Within r2SCAN+rVV10, a C atom (in C3H10NSi; bonded to 3 H and Si; one of 3 alike) of reacted SiMe3(NHSiMe3) (split into C3H10NSi (on Hf) and C3H9Si (on O)) on clean monoclinic HfO2(001) slab (coverage 0.95 per nm²) (remark: the surface is metastable, as it has a lower form; other products may be lower) is found to have a C–H bond length of 1.09 Å, a C–Si bond length of 1.88 Å and a height above the topmost non-hydrogen atom of the adsorbate-free surface of 2.2 Å. Within HSE, a Ga vacancy with added 3 H near the interface of Al2SiO5 on GaN(0001) (3.5 Å into the GaN from interface 1, the Ga face, (0001), of GaN against Al2SiO5) (remark: one site in one model; its depth differs with its charge) is found to have a net spin magnetic moment in charge state +6 of 0.00 μ_B. Within RPBE, an isolated Nb adatom on Mo(110) (unreacted with the surface) (remark: the same calculation in r2SCAN+rVV10 missed its lab check) is found to have a binding energy relative to the free atom (positive = bound) of 5.70 eV. the reaction Rh(hfac)* → Rh(CF3C(O)CC(CF3)O)* + H* on Rh(100) (hfac: hexafluoroacetylacetonate) was studied in harmonic transition-state theory on r2SCAN+rVV10//rev-vdW-DF2 (remark: the same calculation in rev-vdW-DF2 missed its lab check on barriers; a bond is so stretched that an adsorbate may be little more than its pieces; a ligand is bound by another atom than usual; the barrier may be far too high, as the path may not begin at the reactant's lowest pose), where its log10 of the reverse rate constant in s⁻¹ at 300 °C, per site at unit coverages equals 2.9. an unsupported 6-cation-layer HfO2 (001) slab cleaved from the monoclinic P21/c phase (2×1 cell, bare, doped with 1 Y for Hf and 1 interstitial H per 53 Å² cell, dopants in the second cation layer) was studied in r2SCAN+rVV10 (remark: not checked against measurements; includes a move of the H to the surface), where its average change in bond vectors upon doping, cation layer 1 counted from the surface near the dopants equals 0.18 Å, its average change in bond vectors upon doping, cation layer 2 counted from the surface near the dopants equals 0.12 Å, its average change in bond vectors upon doping, cation layer 3 counted from the surface near the dopants equals 0.05 Å, its average change in bond vectors upon doping, cation layer 4 counted from the surface near the dopants equals 0.01 Å, its average change in bond vectors upon doping, cation layer 5 counted from the surface near the dopants equals 0.00 Å and its average change in bond vectors upon doping, cation layer 6 counted from the surface near the dopants equals 0.00 Å. The etch step (*Ge)2(*GeH)Ge• + C2F6(g) → (*Ge)2(*GeH)GeF + CF3(CF2)(g) (the dangling bond taking F from C2F6) on (2×1)-reconstructed Ge(100) surface with each dimer atom capped by a single H (1.28 nm² cell) was studied in transition-state theory on rev-vdW-DF2//r2SCAN+rVV10 (remark: r2SCAN+rVV10 missed its lab check on barriers; semilocal DFT tends to lower or remove radicals' barriers), where its base-10 logarithm of the reaction rate in s⁻¹ per unoccupied site, starting from the gaseous reactant at 1 Torr and 25 °C equals -12.8, its base-10 logarithm of the reaction rate in s⁻¹ per unoccupied site, starting from the gaseous reactant at 1 Torr and 250 °C equals -6.2, its base-10 logarithm of the reaction rate in s⁻¹ per unoccupied site, starting from the gaseous reactant at 1 Torr and 600 °C equals -2.4, its log10 of the rate constant in s⁻¹ for reaction from the adsorbed state at 25 °C equals -4.8 and its log10 of the rate constant in s⁻¹ for reaction from the adsorbed state at 250 °C equals 3.0. Within CCSD(T)//ωB97X-D3(BJ), the gas-phase dissociative ionization e⁻ + ZrCl3(OEt) → ZrCl2(OEt) + Cl⁺ + 2 e⁻ (remark: not checked against measurements) is found to have a thermodynamic threshold energy at 0 K of 17.90 eV. Within r²SCAN, S at the coincidence interface of Mo(110) with N-terminated wurtzite AlN(000-1) (one solute atom per 0.84 nm², matched at 6:5 surface cells, rotated by 19.5°, AlN strained by 1.4% and -0.6%) (remark: not checked against measurements; an idealized interface, with no sites tried inside the AlN; includes a transfer of charge that parted faces wouldn't have) is found to have a surface segregation energy E_seg^surf relative to substitution in bulk Mo, solute on the AlN fracture surface (negative if bound) of -2.78 eV.